According to HSE06 (relaxed in HSE06), F on O's site in amorphous In-Ga oxide (In:Ga = 1:5) (at an O site originally bonded to Ga at 1.82 Å, Ga at 1.85 Å, In at 2.13 Å) (remark: a learned potential made the glass; not checked against measurements; one site in one model) has a reaction energy of filling the O vacancy (negative if favourable) (from ½F2, charge 0 when empty and +1 when filled, Fermi level at the conduction band minimum) of -3.89 eV and a reaction energy of filling the O vacancy (negative if favourable) (from ½F2, charge +2 when empty and +1 when filled, Fermi level at the conduction band minimum) of -5.83 eV. According to r²SCAN, one N atom replacing one O atom in amorphous In-Ga-Zn oxide (In:Ga:Zn atomic ratio 1:2:1) (oxygen site, original nearest neighbors: Ga 1.84 Å, Zn 1.92 Å, In 2.10 Å) (remark: a learned potential made the glass; not checked against measurements, and a related check on crystals missed; one site in one model; includes a lasting rearrangement of the glass) has a reaction energy of filling the O vacancy (negative if favourable) (from ½N2, charge 0 when empty and -1 when filled, Fermi level at the conduction band minimum) of 0.11 eV and a reaction energy of filling the O vacancy (negative if favourable) (from ½N2, charge +2 when empty and -1 when filled, Fermi level at the conduction band minimum) of 0.39 eV. According to HSE06 (relaxed in HSE06), N on O's site in amorphous In-Ga oxide (In:Ga = 3:1) (at an O site originally bonded to In at 2.13 Å, In at 2.21 Å, In at 2.31 Å, In at 2.64 Å) (remark: a learned potential made the glass; not checked against measurements, and a related check on crystals missed; one site in one model) has a reaction energy of filling the O vacancy (negative if favourable) (from ½N2, charge 0 when empty and -1 when filled, Fermi level at the conduction band minimum) of 0.92 eV and a reaction energy of filling the O vacancy (negative if favourable) (from ½N2, charge +2 when empty and -1 when filled, Fermi level at the conduction band minimum) of 2.06 eV. According to HSE06 (relaxed in HSE06), F_O in amorphous In-Zn oxide (In:Zn = 2:1) (where the host O had one 1.98 Å bond to Zn and three bonds to In of 2.12, 2.12 and 2.59 Å) (remark: a learned potential made the glass; not checked against measurements; one site in one model) has a reaction energy of filling the O vacancy (negative if favourable) (from ½F2, charge 0 when empty and +1 when filled, Fermi level at the conduction band minimum) of -5.82 eV and a reaction energy of filling the O vacancy (negative if favourable) (from ½F2, charge +2 when empty and +1 when filled, Fermi level at the conduction band minimum) of -4.31 eV.